tetragonal In<sub>8</sub>Al<sub>23</sub>BiP<sub>32</sub> in P-42m | r²SCANh | theoretical bandgap energy: 1.22 eV
monoclinic Ca<sub>2</sub>Sn<sub>3</sub>O<sub>8</sub> in C2/m | DFT-HSE06 | electron complexity factor (HSE06): 1 | HSE06 electron effective mass along the lightest direction: 0.33 m_e | maximum eigenvalue of the electron effective mass tensor at the HSE06 level: 0.45 m_e | assured electron complexity factor (HSE06): 1 | assured DOS mass m<sub>d</sub>* for electrons from HSE06: 0.38 m_e | HSE06 minimum same-k energy spacing from the lowest conduction band to the next near the conduction band minimum (up to 5 eV): 3.42 eV
orthorhombic Ca<sub>4</sub>In<sub>6</sub>O<sub>13</sub> in Iba2 | HSE06 with spin-orbit coupling where it matters, over all directions | electron effective mass m*: 0.36 m_e
monoclinic LiCo<sub>2</sub>P<sub>5</sub>O<sub>15</sub> in Pc | r²SCAN+U (remark: the magnetic order is undecided) | total magnetic moment per atom: 0.00 μ_B/atom